First-principles data

HgCd₂O₃ (R-3m, rhombohedral), Mn-for-Cd substitution (Mn_Cd) by r²SCAN with HSE06 band edges (remark: further charges may be stable) => unpaired-spin count for q = +2 3
ordered Hf₀.₅Zr₀.₅O₂ (Cmmm, orthorhombic), C-for-Zr substitution (C_Zr) by r²SCAN with HSE06 band edges => unpaired-spin count for q = +4 0.00, unpaired-spin count for q = +1 1, unpaired-spin count for q = 0 0.00, unpaired-spin count for q = -2 0.00
defect chalcopyrite CdAl₂Te₄, Al vacancy (V_Al), 2b site (0, 0, 0.5) by r²SCAN+rVV10 with HSE06 band edges (remark: further charges may be stable) => unpaired-spin count for q = +3 0.00, unpaired-spin count for q = +2 1, unpaired-spin count for q = 0 1, unpaired-spin count for q = -1 2, unpaired-spin count for q = -2 1, unpaired-spin count for q = -3 0.00
ordered Cd₀.₅Zn₀.₅O (Pna2₁, orthorhombic), N-for-O substitution (N_O), at (0.1, 0.14, 0.41), Wyckoff 4a by r²SCAN with HSE06 band edges => unpaired-spin count for q = 0 1, unpaired-spin count for q = -1 0.00
Na₂Ba₂UO₂S₄ (P-1, triclinic), Mg-for-Na substitution (Mg_Na) by r²SCAN with HSE06 band edges (remark: further charges may be stable) => unpaired-spin count for q = +1 0.00, unpaired-spin count for q = 0 1
Sr3O(CO4) (I4/mcm), O vacancy, site 16l at 0.12 0.62 0.33 by r²SCAN with HSE06 band edges (remark: further charges may be stable) => unpaired-spin count for q = +2 0.00, unpaired-spin count for q = 0 0.00, unpaired-spin count for q = -1 1
alpha-GeTe (R3m, rhombohedral), N interstitial (Nᵢ) by r²SCAN+rVV10 with HSE06 band edges => unpaired-spin count for q = 0 1, unpaired-spin count for q = -1 0.00, unpaired-spin count for q = -3 0.00
Y₂S₃ (Pnma, orthorhombic), Fe-for-Y substitution (Fe_Y), Wyck. 4c, x/a = 0.01, y/b = 0.25, z/c = 0.19 by r²SCAN with HSE06 band edges => unpaired-spin count for q = +2 3, unpaired-spin count for q = 0 5, unpaired-spin count for q = -1 4
α-TiNBr (Pmmn), N vacancy by r²SCAN+rVV10 with HSE06 band edges (remark: further charges may be stable) => unpaired-spin count for q = +3 0.00, unpaired-spin count for q = +2 1, unpaired-spin count for q = +1 0.00
Cu2MgSiSe4 (Pmn21), Si vacancy by r²SCAN with HSE06 band edges (remark: further charges may be stable) => unpaired-spin count for q = +2 0.00, unpaired-spin count for q = +1 1, unpaired-spin count for q = -1 3, unpaired-spin count for q = -2 2, unpaired-spin count for q = -3 1
wolframite-type GaTaO4 (P2/c), interstitial Ta by r²SCAN with HSE06 band edges (remark: further charges may be stable) => unpaired-spin count for q = +5 0.00, unpaired-spin count for q = +4 1, unpaired-spin count for q = +2 1, unpaired-spin count for q = 0 1, unpaired-spin count for q = -1 0.00, unpaired-spin count for q = -2 1
Ba₃In₂P₄ (C2/c, monoclinic), P self-interstitial (Pᵢ) by r²SCAN+rVV10 with HSE06 band edges => unpaired-spin count for q = +1 0.00, unpaired-spin count for q = 0 1, unpaired-spin count for q = -1 0.00
Rb2AgNbS4 (Fddd), interstitial S by r²SCAN+rVV10 with HSE06 band edges (remark: further charges may be stable) => unpaired-spin count for q = +1 1, unpaired-spin count for q = 0 0.00
MgGa₂GeN₄ (I-42m, tetragonal), Ce-for-Mg substitution (Ce_Mg) by r²SCAN with HSE06 band edges (remark: further charges may be stable) => unpaired-spin count for q = +2 0.00, unpaired-spin count for q = +1 1
GaPSeS₃ (P1, triclinic), Se on the S site (Se_S), at (0.15, 0.09, 0.74), Wyckoff 1a by r²SCAN with HSE06 band edges (remark: further charges may be stable) => unpaired-spin count for q = +1 1, unpaired-spin count for q = 0 0.00
GaAlN2 (I-42d), Ga vacancy by r²SCAN with HSE06 band edges => unpaired-spin count for q = -2 1, unpaired-spin count for q = -3 0.00
chalcopyrite CdGeAs₂, Ni-for-Ge substitution (Ni_Ge) by r²SCAN+rVV10 with HSE06 band edges => unpaired-spin count for q = 0 2, unpaired-spin count for q = -1 3
GaAl3N4 (Pmn21), interstitial Al by r²SCAN with HSE06 band edges (remark: further charges may be stable) => unpaired-spin count for q = +3 0.00, unpaired-spin count for q = +1 0.00, unpaired-spin count for q = 0 1, unpaired-spin count for q = -1 0.00
Ga₂AlN₃ (Imm2, orthorhombic), Mg-for-Ga substitution (Mg_Ga) by r²SCAN with HSE06 band edges (remark: further charges may be stable) => unpaired-spin count for q = 0 1, unpaired-spin count for q = -1 0.00
Si₂(CN₂)N₂ (Aea2, orthorhombic), O-for-N substitution (O_N), 8b site (0.03, 0.09, 0.06) by r²SCAN with HSE06 band edges => unpaired-spin count for q = +1 0.00, unpaired-spin count for q = 0 1, unpaired-spin count for q = -1 0.00
majindeite (Mg₂Mo₃O₈), N-for-O substitution (N_O), Wyckoff site 2b, x = 1/3, y = 2/3, z = 0.82 by r²SCAN with HSE06 band edges => unpaired-spin count for q = +1 0.00, unpaired-spin count for q = 0 1, unpaired-spin count for q = -1 0.00
ZnSc₂O₄ (Fd-3m, cubic), Co-for-Zn substitution (Co_Zn) by r²SCAN with HSE06 band edges (remark: further charges may be stable) => unpaired-spin count for q = +2 5, unpaired-spin count for q = +1 4, unpaired-spin count for q = 0 3, unpaired-spin count for q = -1 2
ordered GaSb₀.₇₅As₀.₂₅ (P-43m, cubic), Mn-for-Ga substitution (Mn_Ga) by r²SCAN+rVV10 with HSE06 band edges (remark: further charges may be stable) => unpaired-spin count for q = -1 5
corundum-type Ga₂O₃, Mg-for-Ga substitution (Mg_Ga) by r²SCAN with HSE06 band edges => unpaired-spin count for q = +1 0.00, unpaired-spin count for q = 0 1, unpaired-spin count for q = -1 0.00